Task: estimate the HSEsol result for TaCu3Se2S2 (Cmm2).
Answer: total magnetic moment per atom 0.00 Bohr magnetons per atom

Q: What does r2SCAN+rVV10 give for Ga2Ta3 (P4/mbm)?
A: The mean atomic volume is 16.3 Å³ per atom.

Q: What does r²SCAN give for CaNiBN (P4/nmm)?
A: The total magnetic moment per atom is 0.00 Bohr magnetons per atom.

Task: estimate the a search for surface states (r2SCAN+rVV10) result for Cu2SiTe2Se (Cmc21).
Answer: calculated energy depth to which empty surface states extend into the bandgap 0.00 eV, calculated extent of occupied surface states into the band gap 0.00 eV and calculated combined extension of occupied and unoccupied surface states into the gap 0.00 eV

Task: estimate the r²SCAN result for the (101) facet of stannite ZnCu2SiTe4.
Answer: surface energy γ 0.42 J m⁻²

Task: estimate the r2SCAN+rVV10 result for Sn2ZnBeAs4 (I-4).
Answer: elastic shear modulus 41 GPa and Young's modulus 102 GPa

Task: estimate the HSE06+D3 result for Al2InP3 (Cc).
Answer: total magnetic moment per atom 0.00 Bohr magnetons per atom

Task: estimate the HSE06 result for ZnSc2O4 (Fd-3m).
Answer: calculated direct band gap 4.89 eV

Q: What does r²SCAN give for Mg3TiO8B2 (Pmc21)?
A: The B0 is 147 GPa.

Task: estimate the r2SCAN0 result for Ba7Sr8CuO16 (C2/m).
Answer: ΔHf -2.66 eV atom⁻¹

Q: What does r²SCAN give for the (112) facet of Al7Ba2Si (P-4m2)?
A: The surface energy γ is 0.73 J m⁻².

Q: What does r2SCAN+rVV10 give for SrGe(PO4)2 (C2/m)?
A: The elongation of the equilibrium morphology is 1.06, the flatness of the crystal's equilibrium form is 1.398, the relative area of the most exposed facet family in the Wulff construction is 57 %, the weighted surface energy of the Wulff shape is 0.92 J m⁻², the formation energy of a 5-nanometer particle is -2.504 eV atom⁻¹ and the sphericity of the equilibrium crystal shape is 0.84.

Q: What does GW (G0W0 from r2SCAN) give for MgZn2S3 (Cmc21) (start: r²SCAN)?
A: The calculated band gap is 4.34 eV.

Task: estimate the r2SCAN+rVV10 result for the (10-12) facet of C14 Laves phase Mg2Ba.
Answer: surface energy γ 0.65 J m⁻²

Task: estimate the r²SCAN result for Mg2CdTeSe2 (Cmc21).
Answer: ΔHf -1.13 eV atom⁻¹

Q: What does r2SCAN0 give for Ba2SrO3 (Immm)?
A: The mean atomic volume is 19.6 Å³ per atom.

Q: What does HSE06, with r2SCAN's spin-orbit correction give for SnZrO3 (R-3) (wavelength: 266, thickness: 1000, diameter: 30, bias: 2, gap: HSE06, bands: semilocal)?
A: The calculated bandgap of the photodiode absorber is 3.15 eV.

Q: What does r²SCAN give for the (100) facet of Ag3Ti (Pmmn)?
A: The surface energy γ is 1.26 J m⁻².

Task: estimate the r²SCAN result for SnCuCo2 (I4/mmm).
Answer: elastic shear modulus 62 GPa and Young's modulus 159 GPa

Q: What does r2SCAN+rVV10 give for ZnMnIn4S8 (Cm)?
A: The calculated direct band gap is 0.24 eV.

Q: What does the study of doping limits (r2SCAN+rVV10, against HSE06's band edges) give for Zn2CdTe2Se (Cmc21)?
A: The E_CBM − E_pin for n-type doping is 0.06 eV, the p-type doping limit above the VBM is -0.47 eV and the larger of the n-type and p-type doping limits is 0.06 eV.

Task: estimate the PBEsol result for Ga2Rh2La (P4/nmm) (face: (0 0 1)).
Answer: area fraction of {001} facets in the Wulff shape 3 %

Task: estimate the r²SCAN result for Si2BAs (R3m).
Answer: total magnetic moment per atom 0.00 Bohr magnetons per atom

Task: estimate the r2SCAN+rVV10 result for Bi3LaO4Br4 (C2/m).
Answer: elastic shear modulus 28 GPa and Young's modulus 70 GPa